First-principles data

- gaseous SiCl(NCO), name: chloro(isocyanato)silicon: binary-encounter-Bethe (BEB) theory on G0W0 levels//ωB97X-D3(BJ) (remark: not checked against measurements) σ$_{ion}$ (total, electron impact, 10 eV) 0.00278 Å², σ$_{ion}$ (total, electron impact, 12 eV) 0.328 Å², σ$_{ion}$ (total, electron impact, 15 eV) 1.53 Å², σ$_{ion}$ (total, electron impact, 20 eV) 3.92 Å², σ$_{ion}$ (total, electron impact, 30 eV) 7.42 Å², σ$_{ion}$ (total, electron impact, 50 eV) 10.3 Å²
- gaseous MoCl(OH), name: chloro(hydroxo)molybdenum: binary-encounter-Bethe (BEB) theory on G0W0 levels//ωB97X-D3(BJ) (remark: not checked against measurements) σ$_{ion}$ (total, electron impact, 10 eV) 0.290 Å², σ$_{ion}$ (total, electron impact, 12 eV) 0.911 Å², σ$_{ion}$ (total, electron impact, 15 eV) 2.68 Å², σ$_{ion}$ (total, electron impact, 20 eV) 5.30 Å², σ$_{ion}$ (total, electron impact, 30 eV) 8.55 Å², σ$_{ion}$ (total, electron impact, 50 eV) 11.0 Å²
- gaseous AsS2, name: arsenic disulfide: binary-encounter-Bethe (BEB) theory on G0W0 levels//ωB97X-D3(BJ) (remark: not checked against measurements) σ$_{ion}$ (total, electron impact, 10 eV) 0.104 Å², σ$_{ion}$ (total, electron impact, 12 eV) 1.05 Å², σ$_{ion}$ (total, electron impact, 15 eV) 3.19 Å², σ$_{ion}$ (total, electron impact, 20 eV) 6.16 Å², σ$_{ion}$ (total, electron impact, 30 eV) 9.70 Å², σ$_{ion}$ (total, electron impact, 50 eV) 11.8 Å²
- gaseous ZnMe(SH), name: methyl(sulfanyl)zinc: binary-encounter-Bethe (BEB) theory on G0W0 levels//ωB97X-D3(BJ) (remark: not checked against measurements) σ$_{ion}$ (total, electron impact, 10 eV) 0.0790 Å², σ$_{ion}$ (total, electron impact, 12 eV) 0.721 Å², σ$_{ion}$ (total, electron impact, 15 eV) 2.07 Å², σ$_{ion}$ (total, electron impact, 20 eV) 4.42 Å², σ$_{ion}$ (total, electron impact, 30 eV) 7.64 Å², σ$_{ion}$ (total, electron impact, 50 eV) 10.1 Å²
- gaseous CH2FCHF, name: 1,2-difluoroethyl radical: binary-encounter-Bethe (BEB) theory on G0W0 levels//ωB97X-D3(BJ) (remark: not checked against measurements) σ$_{ion}$ (total, electron impact, 10 eV) 0.0230 Å², σ$_{ion}$ (total, electron impact, 12 eV) 0.130 Å², σ$_{ion}$ (total, electron impact, 15 eV) 0.404 Å², σ$_{ion}$ (total, electron impact, 20 eV) 1.41 Å², σ$_{ion}$ (total, electron impact, 30 eV) 3.60 Å², σ$_{ion}$ (total, electron impact, 50 eV) 5.90 Å²
- gaseous Rh(OH)3, name: trihydroxorhodium: binary-encounter-Bethe (BEB) theory on G0W0 levels//ωB97X-D3(BJ) (remark: not checked against measurements) σ$_{ion}$ (total, electron impact, 10 eV) 0.106 Å², σ$_{ion}$ (total, electron impact, 12 eV) 0.626 Å², σ$_{ion}$ (total, electron impact, 15 eV) 1.89 Å², σ$_{ion}$ (total, electron impact, 20 eV) 4.35 Å², σ$_{ion}$ (total, electron impact, 30 eV) 7.88 Å², σ$_{ion}$ (total, electron impact, 50 eV) 11.1 Å²
- gaseous FeMe2, name: dimethyliron: binary-encounter-Bethe (BEB) theory on Hartree-Fock orbitals with an ωB97M-V threshold (remark: not checked against measurements) σ$_{ion}$ (total, electron impact, 10 eV) 0.151 Å², σ$_{ion}$ (total, electron impact, 12 eV) 0.578 Å²
- gaseous SeH(iPr), name: hydrido(isopropyl)selenium: binary-encounter-Bethe (BEB) theory on G0W0 levels//ωB97X-D3(BJ) (remark: not checked against measurements) σ$_{ion}$ (total, electron impact, 10 eV) 0.332 Å², σ$_{ion}$ (total, electron impact, 12 eV) 0.972 Å², σ$_{ion}$ (total, electron impact, 15 eV) 2.56 Å², σ$_{ion}$ (total, electron impact, 20 eV) 5.77 Å², σ$_{ion}$ (total, electron impact, 30 eV) 10.2 Å², σ$_{ion}$ (total, electron impact, 50 eV) 13.4 Å²